DFT results

InP (F-43m) at a substitutional Sn doping level of 6.1×10²⁰ cm⁻³ (P-site dopant fraction x = 3.12%), periodic impurity array (q = 0), undoped r2SCAN+rVV10 latt. params., w/o SOC; LAK on r²SCAN geometries (remark: not checked against measurements; its carriers are neither clearly free nor bound; the valence band edge is ill-defined); mean energy of the majority-spin Sn p level in the valence band (above the valence band edge): -0.05 eV; bottom of the majority-spin Sn p level in the valence band (above the valence band edge): -0.25 eV; top of the majority-spin Sn p level in the valence band (above the valence band edge): 0.13 eV; filling of the majority-spin Sn p level in the valence band: 100 %; share on Sn of the majority-spin Sn p level in the valence band: 27 %